Computed values

## K2ThSe3 (space group C2/m, No. 12)
r²SCAN+rVV10 results
electron m* at 12° relative to [101]: 0.77 m₀
me* along b: 0.84 m₀
electron m* at 10° relative to [10−1]: 1.3 m₀

## HgBeO2 (space group I-42d, No. 122)
DFT (r2SCAN) results
conduction-band effective mass parallel to the ab plane: 0.29 m₀
effective mass of electrons along the crystallographic c axis: 0.32 m₀

## Na5AuO4 (space group C2/m, No. 12)
DFT (r2SCAN) results
electron m* at 2° relative to [101]: 0.64 m₀
me* along b: 1.3 m₀
electron m* at 2° relative to [10−1]: 5.5 m₀

## InTaF6 (space group P1, No. 1)
DFT (r2SCAN) results
electron m* at 19° relative to [1−1−1]: 5.1 m₀
electron m* at 10° relative to [01−1]: 5.3 m₀
electron m* at 2° relative to [111]: 9.8 m₀

## Mg2HF3 (space group Amm2)
DFT (r2SCAN) results
electron effective mass along a: 0.36 m₀
me* along b: 1.0 m₀
effective mass of electrons along the crystallographic c axis: 1.2 m₀

## Ce2OSBr2 (space group Pmc2_1, No. 26)
r²SCAN+rVV10 results
electron effective mass along a: 1.9 m₀
effective mass of electrons along the crystallographic c axis: 2.1 m₀
me* along b: 30 m₀

## C15H14CuIN6O2 (space group P-1, No. 2)
r²SCAN+rVV10 results
me* (12° from a*): 5.1 m₀
electron m* at 14° relative to [011]: 12 m₀
electron m* at 10° relative to [01−1]: 28 m₀

## Li2CaBr4 (space group C2/m)
r²SCAN+rVV10 results
me* along b: 0.48 m₀
electron effective mass at 14° from the a axis: 0.87 m₀
electron effective mass at 14° from c*: 2.1 m₀

## Cs5TcO4Cl2 (space group Amm2, No. 38)
r²SCAN+rVV10 results
effective mass of electrons along the crystallographic c axis: 2.1 m₀
electron effective mass along a: 4.5 m₀
me* along b: 5.1 m₀

## NaCo3(HAsO4)2(AsO4) (space group C2/c, No. 15)
r²SCAN+U results
electron effective mass at 17° from c*: 0.40 m₀
me* along b: 0.41 m₀
electron effective mass at 17° from the a axis: 0.45 m₀

## C34H28N4 (space group C2/m)
r²SCAN+rVV10 results
electron effective mass at 19° from c*: 7.7 m₀
electron effective mass at 19° from the a axis: 20 m₀
me* along b: 28 m₀

## Sc2S3 (space group R-3c)
DFT (r2SCAN) results
conduction-band effective mass parallel to the ab plane: 1.2 m₀
effective mass of electrons along the crystallographic c axis: 2.2 m₀